Simulation summary

At the LDA level, HfNiGe (Pnma) (on the lattice of TiNiGe) shows a DOS within ~0.4 eV of E_F of 0.342 states/eV per atom.
According to GGA-PBEsol, IrRuO₄ (Cmmm, orthorhombic) (m/n superlattice, m = 1, n = 1) has a DOS within ~0.4 eV of E_F of 0.493 states/eV per atom, a G_VRH of 104.1 GPa, a Hill-averaged Young's modulus of 279.1 GPa, an ω_max(Γ) of the simulation cell of 716.8 cm-1, a Drude ħω_p (rms average over x, y and z) of 3.480 eV and a ρ_0λ averaged over transport directions of 13.74 10⁻¹⁶ Ω m².